r2SCAN run on carbon diffusion in bulk body-centered cubic molybdenum (remark: this method missed its lab check) finished: migration barrier of the interstitial C = 1.32 eV
optB88-vdW//r2SCAN+rVV10 run on a-Si3N4 with 4.3 NH2/nm² and 4.3 NH/nm², reaction CF3COOH → O2CCF3* + H* (opening one of the surface's Si-N bonds), supercell area of 1.16 nm² (remark: r2SCAN+rVV10 missed its lab check on barriers; its edge-sharing tetrahedra may be unusually reactive; one patch of a glass that a learned potential made; the slab has a lower form) finished: activation barrier (from the adsorbed state) = 0.03 eV, transition-state energy (relative to the separated reactants) = -0.95 eV, largest barrier from a minimum on the path itself = 0.47 eV
r2SCAN run on Co substituting for Cu at the (211) twin boundary in θ-CuAl2, most stable site, one solute atom per 0.74 nm² finished: shortest Co-Al distance from the solute = 2.38 Å, shortest Co-Cu distance from the solute = 2.45 Å, Bader charge of the Co solute = -3.74 e, Voronoi volume of the Co solute = 11.1 Å³
r2SCAN+rVV10 run on adsorbate-free Si(001)-(2×1), reaction SbH3(g) → SbH2* + H* (dissociative adsorption) at the two atoms of one dimer (bare Si and bare Si), surface supercell of 2.36 nm² finished: length of the new Sb-Si bond in the product = 2.59 Å, length of the new H-Si bond in the product = 1.49 Å